[DFT (r2SCAN)] Y6C2NTe3 (010) in C2/m, No. 12, 5.6 Å film: work function = 3.24 eV
[DFT (r2SCAN)] CoIr3 (11-20) in P-6m2, No. 187, 5.4 Å film (remark: doubtful): work function = 4.95 eV
[GAM] Ti8C3N2 (110) in C2/m, No. 12, 15.4 Å film: work function = 3.25 eV
[DFT (PBEsol)] InZr5 (100) in Cmmm, No. 65, 4.4 Å film: work function = 3.75 eV
[v2-sregTM] Ru2Ir in P-3m1, (10-10) surface, 7.0 Å film: work function = 5.08 eV
[DFT (PBEsol)] Cu3Au-type Ir3Ti (111), 11.1 Å film: work function = 5.15 eV
[DFT (r2SCAN)] InAu4Sc2Mg (11-20) in R-3m, No. 166, 4.7 Å film: work function = 4.14 eV
[DFT (PBEsol)] TiZrAs2 (11-20) in R3m, No. 160, 5.5 Å film: work function = 4.19 eV
[r²SCAN+SOC] Nb5Ru3 in P4/mmm, (110) surface, 6.7 Å film: work function = 4.33 eV
[vdW-DF-C09] RhCu4Al5 in P4/m, (110) surface, 9.3 Å film: work function = 4.10 eV
[SOGGA] CuRh3Ti2 (10-10) in P-3m1, No. 164, 11.1 Å film: work function = 4.09 eV
[DFT (r2SCAN)] Ta2Y2C3 (001) in C2/m, No. 12, 5.4 Å film: work function = 3.94 eV
[DFT (PBEsol)] Zn4Au2Zr3 (001) in C2/m, No. 12, 21.0 Å film: work function = 4.24 eV
[HSEsol] PdCo2 (10-10) in P-62m, No. 189, 11.7 Å film: work function = 4.43 eV
[hybrid DFT (HSE06)] IrRhNi2Al4 in P4/mmm, (110) surface, 8.3 Å film: work function = 4.88 eV
[DFT (r2SCAN)] RuMn5Nb6 (001) in Immm, No. 71, 19.4 Å film: work function = 4.43 eV
[hybrid DFT (HSE06)] Pt4Ca3Si2 (010) in C2/m, No. 12, 4.2 Å film: work function = 3.35 eV
[DFT (PBEsol)] AgCa2, (10-10) film, about 7 Å thick, with Mg for the outermost Ca: work function = 3.18 eV
[DFT (r2SCAN)] CuUPO (100) in P4/nmm, No. 129, 5.6 Å film: work function = 3.83 eV
[DFT (LDA)] CuPt2, (0001) film, about 13 Å thick: work function = 6.03 eV
[DFT (r2SCAN)] TiPd7 in I4/mmm, (100) surface, 9.7 Å film: work function = 4.77 eV
[DFT (PBEsol)] FeCr2S4 in C2/m, (010) surface, 7.8 Å film (remark: doubtful): work function = 5.08 eV
[DFT (LDA)] beta-PtO2 in Pnnm, (100) surface, 6.7 Å film: work function = 6.98 eV
[SG4] Cd2Cu9Ca, (100) film, about 8 Å thick: work function = 4.32 eV
[DFT (PBEsol)] B2 ZrCo in Pm-3m, (110) surface, 11.1 Å film (remark: not the ground state): work function = 3.84 eV
[SCAN] CuLi4NCl2 (100) in Immm, No. 71, 9.0 Å film: work function = 3.16 eV
[r²SCAN+rVV10] IrSF, Pb substituting for Ir in a sheet, 1 in 12 (remark: doubtful): work function = 5.47 eV
[DFT (r2SCAN)] rutile-type PdF2 (001), 8.7 Å film: work function = 5.39 eV
[DFT (LDA)] CuSnSb in P3m1, (11-20) surface, 8.1 Å film: work function = 4.51 eV
[HSE12s] Zn5PtY6 (010) in Cmmm, No. 65, 22.3 Å film: work function = 3.58 eV
[r²SCAN+SOC] Nb2Te3 (010) in P2_1/m, No. 11, 7.2 Å film: work function = 4.95 eV
[DFT (PBEsol)] Fe3Co2 in P4/mmm, (110) surface, 4.0 Å film: work function = 4.87 eV